First-principles data

InTe (P-6m2), at 600 K; r2SCAN+rVV10; lattice thermal conductivity within one 100 nm grain (a): 2.0 W/(m K); lattice thermal conductivity within one 100 nm grain (b): 2.0 W/(m K); lattice thermal conductivity within one 100 nm grain (c): 0.36 W/(m K)
lithium cobalt oxide (LiCo2O4) (P2/m); r2SCAN+U; rms displacement along one axis at 0 K (Li): 0.099 Å; rms displacement along one axis at 0 K (Co): 0.033 Å; rms displacement along one axis at 0 K (O): 0.050 Å
La2FeSbO7 (Imma); r2SCAN+U; rms displacement at 298 K (Sb, a): 0.052 Å; rms displacement at 298 K (Sb, b): 0.053 Å; rms displacement at 298 K (Sb, c): 0.053 Å; rms displacement at 298 K (O, a): 0.076 Å; rms displacement at 298 K (O, b): 0.079 Å; rms displacement at 298 K (O, c): 0.078 Å
magnesium molybdenum nitride (Mg3MoN4) (C2/m), n-type carriers; r2SCAN + spin-orbit coupling; Seebeck coefficient at 600 K (doping 1e+18 per cm³): -685 μV/K; Seebeck coefficient at 600 K (doping 1e+19 per cm³): -487 μV/K; Seebeck coefficient at 600 K (doping 1e+20 per cm³): -294 μV/K; Seebeck coefficient at 600 K (doping 1e+21 per cm³): -127 μV/K
CuLa3Se7Si (P63); r2SCAN+rVV10; rms displacement along one axis at 298 K (La): 0.090 Å; rms displacement along one axis at 298 K (Cu): 0.123 Å; rms displacement along one axis at 298 K (Si): 0.089 Å; rms displacement along one axis at 298 K (Se): 0.093 Å
calcium magnesium vanadium oxide (CaMg30VO32) (P4/mmm), at a temperature of 600 K; r2SCAN+U; frequency below which heat is carried (50%): 98 cm-1; frequency below which heat is carried (90%): 265 cm-1
InSbSe (Pm); r2SCAN+rVV10 and r2SCAN (remark: signs depend on the cell's orientation); piezoelectric stress coefficient (e31): -0.15 C/m²; piezoelectric stress coefficient (e32): -0.09 C/m²; piezoelectric stress coefficient (e33): -0.25 C/m²; piezoelectric stress coefficient (e35): -0.02 C/m²
AgO6SbW (P-31c), at a temperature of 300 K; r²SCAN; lattice thermal conductivity (a): 2.9 W/(m K); lattice thermal conductivity (b): 2.9 W/(m K); lattice thermal conductivity (c): 0.83 W/(m K)
CaMgO2 (Pmmn); r²SCAN; rms displacement at 298 K (Ca, a): 0.066 Å; rms displacement at 298 K (Ca, b): 0.064 Å; rms displacement at 298 K (Ca, c): 0.068 Å; rms displacement at 298 K (Mg, a): 0.071 Å; rms displacement at 298 K (Mg, b): 0.097 Å; rms displacement at 298 K (Mg, c): 0.068 Å
ZrSn2O6 (P-31m); r²SCAN; electronic permittivity: 4.33; ionic permittivity: 13.6; refractive index: 2.08; birefringence: 0.057; reflectance below the gap: 0.123; electronic polarisability: 13.8 Å³ per formula unit
Zn4(P2S6)3 (C2/m), at 300 K; r2SCAN+rVV10; cubic forces at classical thermal displacements percent of harmonic: 16; four phonon percent of heat carrying phonons scattering: 12; tunnelling percent of conductivity: 9
lanthanum titanium sulfide (La2TiS5) (Pnma), at a temperature of 600 K; r²SCAN; frequency below which heat is carried (50%): 51 cm-1; frequency below which heat is carried (90%): 131 cm-1
NaMnF4 (P21/c); r2SCAN+U; rms displacement at 298 K (F, a): 0.131 Å; rms displacement at 298 K (F, b): 0.135 Å; rms displacement at 298 K (F, c): 0.127 Å
Ca3N2 (calcium nitride) (C2/m); r²SCAN; static dielectric constant: 19.6
O2SSeSr2Zn2 (P3m1); r²SCAN (remark: signs depend on the cell's orientation); ions' part of the Pockels coefficient (r33): -1.76 pm/V; ions' part of the Pockels coefficient (r51): -0.28 pm/V; ions' part of the Pockels coefficient (r13): -0.27 pm/V; ions' part of the Pockels coefficient (r22): 0.20 pm/V
rhabdophane-type neodymium phosphate, at a temperature of 300 K; r²SCAN; cubic forces at classical thermal displacements percent of harmonic: 13; four phonon percent of heat carrying phonons scattering: 10; tunnelling percent of conductivity: 5
ZnPtO3 (R-3), holes; r2SCAN + spin-orbit coupling; highest power factor over relaxation time (300 K): 26 ×10¹⁰ W/(m K² s); highest power factor over relaxation time (600 K): 35 ×10¹⁰ W/(m K² s); highest power factor over relaxation time (900 K): 34 ×10¹⁰ W/(m K² s)
HfGe2O6 (C2/c); r²SCAN; strongest infrared line: 672 cm-1; strongest infrared line's intensity: 1348 km/mol; total infrared intensity: 7150 km/mol; highest polar longitudinal frequency: 996 cm-1
magnesium tantalum sulfide (MgTa2S4) (Imm2), positive charge carriers (holes); HSE06 + spin-orbit coupling; Seebeck coefficient at 900 K (doping 1e+18 per cm³): -13 μV/K; Seebeck coefficient at 900 K (doping 1e+19 per cm³): 233 μV/K; Seebeck coefficient at 900 K (doping 1e+20 per cm³): 205 μV/K; Seebeck coefficient at 900 K (doping 1e+21 per cm³): 83 μV/K
barium magnesium germanide (BaMgGe) (P4/nmm); HSE06 + spin-orbit coupling; undoped Seebeck coefficient (300 K): 14 μV/K; undoped Seebeck coefficient (600 K): 25 μV/K; undoped Seebeck coefficient (900 K): 31 μV/K
cesium palladium fluoride (CsPd2F5) (Imma); r²SCAN (remark: without LO-TO splitting); highest zone-center phonon frequency: 520 cm⁻¹
In2S2Se (I41md); r2SCAN+rVV10 and r2SCAN (remark: signs depend on the cell's orientation); piezoelectric strain coefficient (d15): -11.5 pC/N; piezoelectric strain coefficient (d31): -4.7 pC/N; piezoelectric strain coefficient (d33): 6.9 pC/N
rubidium potassium osmium oxide (RbK2OsO4) (I-4m2); r²SCAN (remark: has imaginary modes; without LO-TO splitting); highest zone-center phonon frequency: 858 cm⁻¹
lead vanadium oxide (PbVO3) (P4mm), at a temperature of 600 K; r2SCAN+U; frequency below which heat is carried in 100 nm grains (50%): 60 cm-1; frequency below which heat is carried in 100 nm grains (90%): 354 cm-1